According to transition-state theory on ωB97M-V//r2SCAN+rVV10, the reaction Si2H6(g) + H* → SiH3* + SiH4(g) (exchange with a surface group; the molecule's Si atom gives one of its own H atoms to the leaving group, and takes the surface's) at a surface Ge atom next to Si on H-covered Si(001)-2×1 (2.36 nm² cell) (remark: not checked against measurements; a higher saddle may lie on the way) has a lg(k/s⁻¹), adsorbed state → TS, at 800 °C of 4.1 and a lg(k/s⁻¹), adsorbed state → TS, at 1000 °C of 5.5.
According to transition-state theory on RPBE//r2SCAN+rVV10, the etch step (*Si)2(*SiCl)SiCl → (*Si)2SiCl2 + *Si (Cl moving from its neighbour; once the site has reacted with 1 Cl2) on bare Si(100)-p(2×2) buckled-dimer surface (1.18 nm² supercell) (remark: r2SCAN+rVV10 missed its lab check on barriers) has a log10 of the rate coefficient for barrier crossing in s⁻¹ at 25 °C of -17.8, a log10 of the rate coefficient for barrier crossing in s⁻¹ at 250 °C of -4.6 and a log10 of the rate coefficient for barrier crossing in s⁻¹ at 600 °C of 2.4.
According to transition-state theory on ωB97M-V//r2SCAN+rVV10, the etch step (*O)2SiF2 + HF(g) + H2O(g) → (*O)SiF3 + *OH + H2O(g) (HF breaking the Si-O back bond, with H2O as the proton's relay) on a-SiO2 surface, OH coverage 4.1 nm⁻² (1.45 nm² cell, Si site starting with 1.58 and 1.58 Å bonds to F and 1.59 and 1.61 Å bonds to O) (remark: r2SCAN+rVV10 missed its lab check on barriers; one patch of a glass that a learned potential made; one site of one small amorphous model; the products lie above the transition state; the reference surface relaxed to a lower form; the surface is metastable, as it has a lower form) has a log10 of the rate coefficient in s⁻¹ for crossing the activation barrier from the adsorbed state, 25 °C of -0.3, a log10 of the rate coefficient in s⁻¹ for crossing the activation barrier from the adsorbed state, 250 °C of 4.6 and a log10 of the rate coefficient in s⁻¹ for crossing the activation barrier from the adsorbed state, 600 °C of 7.2.